DFT results

1. zinc blende Ge0.5Si0.5 (space group F-43m, #216), K at an interstitial site (K_i): DD-RSH-CAM + a hydrogenic model with r2SCAN's band mass (remark: a lower state may be missing; this method missed its lab check) (+/0) CTL above the VBM 0.99 eV, (+/0) CTL below the CBM 0.02 eV
2. Au adatom on free-standing monolayer GaTe: rev-vdW-DF2 (remark: the same atoms are lower as another defect; such values missed their lab check) (+/0) CTL above the VBM 0.49 eV, (+/0) CTL below the CBM 0.96 eV, (+1/0) charge transition level relative to the vacuum level -5.01 eV, (0/-) CTL above the VBM 1.34 eV, (0/-) CTL below the CBM 0.11 eV, (0/-1) charge transition level relative to the vacuum level -4.16 eV
3. rutile SnO2, Sn-site Cu (Cu_Sn), ground-state structure at each charge state q: DFT-r2SCAN (remark: the spin is unsure; not checked against measurements) (0/-) CTL above the VBM 0.19 eV, pressure coefficient of the (0/-1) charge transition level with respect to the valence band edge 2 meV/GPa, pressure coefficient of the (0/-1) transition level relative to the conduction band, as depth below the CBM 52 meV/GPa
4. rock salt MgO, Mg-site Hf (Hf_Mg): G0W0@r2SCAN + r2SCAN relaxation energies (remark: spin-orbit coupling matters here, and is left out; less sure for a partly filled d or f shell; the host's gap may be too narrow; not converged with the cell's size; not checked against measurements) (2+/+) CTL above the VBM 6.49 eV
5. ordered Hf0.5Zr0.5O2 (space group Cmmm, #65), Hf-site Bi (Bi_Hf): DFT-HSE06 (remark: spin-orbit coupling matters here, and is left out; the host's gap may be too narrow; this method missed its lab check) (+/-) CTL above the VBM 2.03 eV, (+/-) CTL below the CBM 3.29 eV
6. cubic Y2O3, Ag at an interstitial site (Ag_i): DD-RSH-CAM (remark: a lower state may be missing; the carriers may be the host's own; less sure for a partly filled d or f shell; a charge may not be stable; the host's gap may be too wide; this method missed its lab check) (3+/2+) CTL above the VBM 1.28 eV, (3+/2+) CTL below the CBM 5.81 eV
7. 4H-SiC (space group P63mc), F on C's site next to a vacancy of Si, in its lowest form at each charge: DFT-r2SCAN (remark: not checked against measurements) (0/-) CTL above the VBM 1.73 eV, pressure coefficient of the (0/-1) charge transition level with respect to the valence band edge 5 meV/GPa, pressure coefficient of the (0/-1) transition level relative to the conduction band, as depth below the CBM -2 meV/GPa
8. baddeleyite-type HfO2, O-site N (N_O), Wyckoff 4e, neighbour shell 3 × Hf + 1 × O, d_avg = 2.19 Å: DD-RSH-CAM (remark: a charge may not be stable; this method missed its lab check) (4+/3+) CTL above the VBM 1.98 eV, (4+/3+) CTL below the CBM 4.80 eV, (3+/2+) CTL above the VBM 2.05 eV, (3+/2+) CTL below the CBM 4.73 eV, (2+/+) CTL above the VBM 2.39 eV, (2+/+) CTL below the CBM 4.39 eV
9. 2H-MoSe2, Mo-site Ti (Ti_Mo): DFT-HSE06 (remark: less sure for a partly filled d or f shell; a lower state may be missing; this method missed its lab check) (0/-) CTL above the VBM 0.27 eV, (0/-) CTL below the CBM 1.14 eV
10. 2H-WSe2 (space group P63/mmc), Ca on W's site: G0W0@r2SCAN + r2SCAN+rVV10 relaxation energies (remark: not converged with the cell's size; not checked against measurements) (0/-) CTL above the VBM 0.29 eV
11. isolated Se adatom on an unsupported 1T-SnSe2 monolayer: rev-vdW-DF2 (remark: such values missed their lab check) (2+/0) CTL above the VBM -0.05 eV, (2+/0) CTL below the CBM 0.77 eV, (+2/0) charge transition level relative to the vacuum level -6.23 eV
12. isolated Hf adatom on an unsupported 1T-HfSe2 monolayer: DFT-HSE06 (remark: depends on the cell's size; such values missed their lab check) (-/2-) CTL above the VBM 1.52 eV, (-/2-) CTL below the CBM -0.16 eV, (-1/-2) charge transition level relative to the vacuum level -4.62 eV
13. wurtzite CdSe, C at an interstitial site (C_i): r2SCAN+rVV10 with HSE06 band edges (remark: a lower state may be missing; spin-orbit coupling matters here, and is left out) (+/0) CTL above the VBM 1.00 eV, (+/0) CTL below the CBM 0.58 eV
14. bixbyite In2O3 (space group Ia-3, #206), In-site Fe (Fe_In), In site type: 6 × O at mean 2.18 Å, spin polarization 3 μB at q = +2 and 4 μB at q = +1, metastable minimum used for q = +1: HISS (remark: the host itself traps this carrier about as well; this method missed its lab check) (2+/+) CTL above the VBM 0.48 eV, (2+/+) CTL below the CBM 3.07 eV
15. nitrogen-on-oxygen substitutional defect in amorphous indium-gallium-zinc oxide (In:Ga:Zn molar ratio of 1:1:2), on the oxygen site formerly bound to gallium at 1.92 Å, zinc at 1.94 and 2.03 Å and indium at 2.20 Å: DFT-r2SCAN (remark: a learned potential made the glass; not checked against measurements, and a related check on crystals missed; one site in one model) (+/-) CTL above the VBM 0.59 eV
16. ordered In0.125Al0.875N (space group Cm, #8), In-site Sb (Sb_In), ordered alloy: G0W0@r2SCAN + r2SCAN relaxation energies (remark: the host's gap may be too narrow; not converged with the cell's size; not checked against measurements) (2+/+) CTL above the VBM 3.39 eV, (+/0) CTL above the VBM 3.45 eV
17. tetragonal ZrO2, Zn at an interstitial site (Zn_i): DD-RSH-CAM (remark: a lower state may be missing; this method missed its lab check) (2+/0) CTL above the VBM 5.72 eV, (2+/0) CTL below the CBM 0.94 eV
18. an adatom of Cu on free-standing monolayer 1T-SnS2: rev-vdW-DF2 (remark: such values missed their lab check) (2+/+) CTL above the VBM -0.81 eV, (2+/+) CTL below the CBM 2.29 eV, (+2/+1) charge transition level relative to the vacuum level -7.75 eV, (+/0) CTL above the VBM 0.85 eV, (+/0) CTL below the CBM 0.63 eV, (+1/0) charge transition level relative to the vacuum level -6.10 eV
19. C (space group Fd-3m), Be on C's site, net spin 2 μB at charge 0 and 1 μB at charge -1: HISS (remark: the spin is unsure; this method missed its lab check) (0/-) CTL above the VBM 1.25 eV, (0/-) CTL below the CBM 4.77 eV
20. an adatom of Sn on free-standing monolayer 2H-MoS2: dielectric-dependent range-separated hybrid r2SCAN (remark: such values missed their lab check) (2+/+) CTL above the VBM 0.41 eV, (2+/+) CTL below the CBM 2.34 eV, (+2/+1) charge transition level relative to the vacuum level -6.24 eV, (+/0) CTL above the VBM 1.51 eV, (+/0) CTL below the CBM 1.25 eV, (+1/0) charge transition level relative to the vacuum level -5.15 eV
21. nitrogen-on-oxygen substitutional defect in amorphous indium-gallium-zinc oxide (In:Ga:Zn molar ratio of 2:3:1), site: O, original bonds: O–Ga 1.85 Å, O–Ga 2.02 Å, O–In 2.09 Å: DFT-r2SCAN (remark: a learned potential made the glass; not checked against measurements, and a related check on crystals missed; one site in one model; includes a lasting rearrangement of the glass) (+/-) CTL above the VBM 1.19 eV
22. ordered In0.75Al0.25As (space group P-43m, #215), Si at an interstitial site (Si_i), ordered alloy: HSE06 + a hydrogenic model with r2SCAN's band mass (remark: a lower state may be missing; spin-orbit coupling matters here, and is left out; this method missed its lab check) (2+/+) CTL above the VBM 1.01 eV, (2+/+) CTL below the CBM 0.02 eV, (+/0) CTL above the VBM 1.04 eV, (+/0) CTL below the CBM 0.00 eV
23. wurtzite AlN (space group P63mc), H on N's site: r2SCAN with HSE06 band edges (remark: a charge may not be stable; the host's gap may be too narrow) (-/2-) CTL above the VBM 5.35 eV, (-/2-) CTL below the CBM 0.24 eV
24. cubic AlSb, Al-site Na (Na_Al): DFT-HSE06 (remark: spin-orbit coupling matters here, and is left out; may be too deep) (0/-) CTL above the VBM 0.35 eV, (0/-) CTL below the CBM 1.40 eV, (-/2-) CTL above the VBM 0.72 eV, (-/2-) CTL below the CBM 1.04 eV